Simulation summary

At the PBEsol on HSE06 geometries level, the W_In defect in InGaZnO4 [P2/m, No. 10] (Ga and Zn ordered in rows, charge +1, spin 1, on the In site with 6 O at a mean 2.19 Å, about C2h symmetry, nucleus: Ga with 5 O at 1.86 to 2.16 Å, 3.61 Å from the atom with the most spin, mean of 2 alike) (remark: sensitive to the k-mesh) shows a ⁶⁹Ga quadrupole coupling constant of 15.1 MHz and a net spin within the atom's Voronoi cell of 0.001 electrons.

According to DD-PBE0 on HSE06 geometries, the In_Ga-F_N associate in GaN (charge +1, spin 1/2, about Cs symmetry, nucleus: Ga with 4 N at 1.93 to 1.99 Å, 5.23 Å from the atom with the most spin) (remark: this charge is never the stable one) has a ⁶⁹Ga quadrupole coupling constant of 13.2 MHz and a net spin within the atom's Voronoi cell of 0.004 electrons.

At the PBEsol on HSE06 geometries level, Ga on Zr's site next to Nb on Zr's site in monoclinic ZrO2 [P21/c] (charge +1, spin 1/2, about C1 symmetry, nucleus: Ga with 6 O at 1.91 to 2.15 Å, part of the defect, 2.15 Å from the atom with the most spin) (remark: a lower, rearranged state exists) shows a ⁶⁹Ga quadrupole coupling constant of 18.2 MHz and a net spin within the atom's Voronoi cell of -0.007 electrons.

According to DD-PBE0 on HSE06 geometries, Fe on Ga's site next to interstitial H in β-Ga2O3 [C2/m] (charge 0, spin 2, on the Ga site with 6 O at a mean 2.00 Å, about C1 symmetry, nucleus: Ga with 4 O at 1.81 to 1.86 Å, 3.38 Å from the atom with the most spin) has a ⁶⁹Ga quadrupole coupling constant of 17.0 MHz and a net spin within the atom's Voronoi cell of 0.005 electrons.

At the r2SCAN on HSE06 geometries level, the N_O-Ga_In associate in bixbyite In2O3 [Ia-3, No. 206] (charge +3, spin 1, on the In site with 6 O at a mean 2.19 Å, about C1 symmetry, nucleus: Ga with 4 O at 1.89 to 1.97 Å and 1 N at 2.06 Å, part of the defect, 2.06 Å from the atom with the most spin) (remark: the ground state is unsure) shows a ⁶⁹Ga quadrupole coupling constant of 48.8 MHz and a net spin within the atom's Voronoi cell of 0.042 electrons.